Computed values

Mo4Pt3Ag in Cmm2, neutral molybdenum-on-silver antisite (MoAg), 32-site supercell
functional: r²SCAN
electronic DOS in a window of about ±0.4 eV centered on the Fermi energy: 0.589 states/eV per atom

(11-20) AgAlSe2 surface in P3m1, t_film = 7.4 Å
functional: mTASK
IP: 5.92 eV

Ba5Sr2Au2 in P-3m1
functional: r²SCAN
formation energy per atom: -0.32 eV per atom

Mn3Ir in Pm-3m, neutral interstitial carbon atom (C(i)), 32-atom host supercell, Mn-rich regime
functional: PBEsol
remark: doubtful
energy of formation: -1.31 eV

HfZrTi3N5 in I4mm
functional: r2SCAN+SOC
electronic DOS in a window of about ±0.4 eV centered on the Fermi energy: 0.410 states/eV per atom

(010) CrRh5 surface in Cmmm, t_film = 11.2 Å
functional: PBEsol+DMFT
largest persistent d-electron local moment in the paramagnet: 1.459 μ_B
max. instantaneous d moment: 2.534 μ_B
quasi-particle mass in units of the bare band mass: 1.746

Rb2Cu2STe in Amm2, antimony-on-sulfur substitution (SbS), 1 in every 6 substituted
functional: r²SCAN
net μ_spin per cell: 1 μ_B
largest local magnetic moment (spin contribution): 0.226 μ_B

Cs2GeSe4 in C2/m, rubidium-on-cesium substitution (RbCs) (site 2 of 2), 1 in every 12 substituted
functional: r²SCAN
lattice parameter a: 15.44 Å
unit cell dimension b: 7.726 Å
lattice parameter c: 10.23 Å
avg. dopant–NN distance (10 neighbors): 3.819 Å
relative variation of the volume per atom: -0.643 %